Calculated properties

Task: estimate the B3LYP-D3(BJ) result for HF in the presence of trifluoroacetic acid (TFA) at 120 °C and 10000 Pa (remark: the pressure is the additive's, beside 1,000 Pa of HF).
Answer: helper's saddle energy on nitride -0.45 eV